Calculated properties

orthorhombic Cs7Pd12S16 in Pmm2 by r²SCAN (remark: the magnetic order is undecided) => magnetic moment 0.0 Bohr magnetons per atom
orthorhombic Zr2GeSiSbTe in Pmm2 by r²SCAN => magnetic moment 0.0 Bohr magnetons per atom
monoclinic TlGaTe2 in C2/c by r²SCAN+rVV10 => magnetic moment 0.0 Bohr magnetons per atom
Pd11Ag24Bi in Cm by r²SCAN => magnetic moment 0.0 Bohr magnetons per atom
monoclinic CaAlTaO5 in P21/c by r²SCAN => magnetic moment 0.0 Bohr magnetons per atom
La4FeIr5 in C2 by r²SCAN (remark: the magnetic order is undecided) => magnetic moment 0.0 Bohr magnetons per atom
L12 LaPb3 by r²SCAN => magnetic moment 0.0 Bohr magnetons per atom
trigonal Re2BC in P-3m1 by GGA-PBEsol => magnetic moment 0.0 Bohr magnetons per atom
tetragonal KLaCu4O8 in I-4m2 by HSE06 => magnetic moment 0.0 Bohr magnetons per atom
cubic LaZr2N4 in Fd-3m by r²SCAN (remark: the magnetic order is undecided) => magnetic moment 0.1 Bohr magnetons per atom
rhombohedral ordered Mg0.2Cd0.8O in R-3m by r²SCAN+rVV10 => magnetic moment 0.0 Bohr magnetons per atom
hexagonal Ta2WC3 in P63mc by r²SCAN => magnetic moment 0.0 Bohr magnetons per atom
PbHg2Sc3Hf3N5 in R3m by GGA-PBEsol => magnetic moment 0.0 Bohr magnetons per atom
NaAlC in P4/nmm by HSEsol => magnetic moment 0.0 Bohr magnetons per atom
tetragonal Mg8AlSi7As16 in P-4 by r²SCAN => magnetic moment 0.0 Bohr magnetons per atom
tetragonal AgZn2GaS4 in I-42m by r²SCAN => magnetic moment 0.0 Bohr magnetons per atom
AcTcGe3 in Pm-3n by r²SCAN (remark: the magnetic order is undecided) => magnetic moment 0.0 Bohr magnetons per atom
trigonal MgSi4C4O in P3m1 by GGA-PBEsol => magnetic moment 0.0 Bohr magnetons per atom
příbramite (CuSbSe2) in Pnma by optB86b-vdW => magnetic moment 0.0 Bohr magnetons per atom
wollastonite (CaSiO3) in P-1 by HSE06 => magnetic moment 0.0 Bohr magnetons per atom
rhombohedral GaSCl in R3m by HSE06+D3 => magnetic moment 0.0 Bohr magnetons per atom
monoclinic Ca5Mg4N6 in P21/c by r²SCAN => magnetic moment 0.0 Bohr magnetons per atom
SrRhO3 in Pnma by r²SCAN => magnetic moment 0.2 Bohr magnetons per atom
monoclinic BiAlB2O6 in C2/c by r²SCAN => magnetic moment 0.0 Bohr magnetons per atom